Calculated properties

According to DFT (r2SCAN), LaHfCo6B4 [Pmmm] has a plasma energy of 2.52 eV, a square root of the mean-square Fermi velocity of 3.58 ×10⁵ m/s, an interconnect figure of merit ρλ of 30.9 ×10⁻¹⁶ Ω m², a smallest intraband plasma frequency of 1.09 eV, a plasma frequency along the direction where it is highest of 3.94 eV and a product of bulk resistivity and mean free path (ρ_0λ) along the optimal axis of 13.3 ×10⁻¹⁶ Ω m². According to DFT (r2SCAN), Zn(HSeO3)2 [P21/c] has an energy separation between the two highest valence bands of 0.00 eV. According to DFT (r2SCAN), La2Au3Sn6 [I4mm] has a La 5d PDOS at E_F (states/eV/La atom) of 0.64, a La 4f PDOS at E_F (states/eV/La atom) of 0.13, an Au 5d PDOS at E_F (states/eV/Au atom) of 0.10, a Sn 5s PDOS at E_F (states/eV/Sn atom) of 0.053 and a Sn 5p PDOS at E_F (states/eV/Sn atom) of 0.36. According to DFT (r2SCAN), AlCu₄Pd₅ [P4/mmm, tetragonal] has an interband ε_2 at 0.5 eV of 58, an interband ε_2 at 0.75 eV of 40, an interband ε_2 at 1 eV of 32, an interband ε_2 at 1.25 eV of 34, an interband ε_2 at 1.5 eV of 33 and an interband ε_2 at 2 eV of 17. At the DFT (r2SCAN) level, PaBi₂K₃O₉ [P3̄m1, trigonal] shows an E_form of -1.98 eV/atom. According to r²SCAN shifted to the HSE06 gap, PuK₂Cs₃F₉ [P3̄m1, trigonal] has an index of refraction at 589 nm for light polarized perpendicular to the c-axis of 1.45 and a refractive index at 589 nm for light polarized along c of 1.47. According to DFT (r2SCAN), Pt₄La₃Ge₂ [C2/m, monoclinic] has a theoretical band gap including spin-orbit coupling of 0.00 eV. At the DFT (r2SCAN) level, Sn₂Pd₉V [P4/mmm, tetragonal] shows an elastic constant C11 of 238 GPa, an elastic constant C12 of 138 GPa, an elastic constant C13 of 138 GPa, an elastic constant C33 of 237 GPa, an elastic constant C44 of 80.7 GPa and an elastic constant C66 of 82.5 GPa. At the DFT (r2SCAN) level, Ta₂GeC [P6₃/mmc, hexagonal] shows a 450 nm reflectance of 48 %, a 550 nm reflectance of 50 %, a 633 nm reflectance of 56 % and a 650 nm reflectance of 57 %. According to DFT (r2SCAN), NiZr₃Sc₃Te₂ [P6̄2m, hexagonal] has a rigidity modulus of 47.8 GPa, an E-modulus of 122 GPa, a Poisson's ratio ν of 0.28, a ρ_calc of 6.16 g/cc, a bulk modulus (K) of 89.1 GPa and a universal anisotropy index A^U of 0.42. At the DFT (r2SCAN) level, SnBeNa₂F₆ [P1, triclinic] shows a m_h* (∥ a) of 1.2 m_0, a hole effective mass at 12° from the normal to the ac plane of 4.1 m_0 and an effective hole mass 20° away from the [011̄] direction of 14 m_0. According to r²SCAN+U+rVV10, Fe₃K₆Br₁₄ [P1, triclinic] has a J_s of 0.095 T. At the r²SCAN shifted to the HSE06 gap level, AgCrTiS4 [P2/m] shows a RI (long-wavelength limit) of 3.46, a high-frequency dielectric constant ε_∞ of 12.0, a refractive index at a wavelength of 589 nm of 3.57, a long-wavelength refractive-index anisotropy of 0.374, a birefringence value (Δn) at λ = 589 nm of 1.085 and a lowest photon energy with direct absorption coefficient α_dir ≥ 1 μm⁻¹ of 1.01 eV. At the DFT (r2SCAN) level, YAg2AsSe4 [P2/m] shows an elastic constant C46 of -2.2 GPa. At the DFT (r2SCAN) level, Co₄BaGe₆ [I4̄2m, tetragonal] shows an elastic constant C11 of 229 GPa, an elastic constant C12 of 48.3 GPa, an elastic constant C13 of 67.6 GPa, an elastic constant C33 of 260 GPa, an elastic constant C44 of 78.4 GPa and an elastic constant C66 of 11.6 GPa. According to DFT (r2SCAN), IrTiGe [Pnma, orthorhombic] has a Ti 3d PDOS at E_F (states/eV/Ti atom) of 1.40, an Ir 5d PDOS at E_F (states/eV/Ir atom) of 0.61, a Ge 4s PDOS at E_F (states/eV/Ge atom) of 0.013 and a Ge 4p PDOS at E_F (states/eV/Ge atom) of 0.19.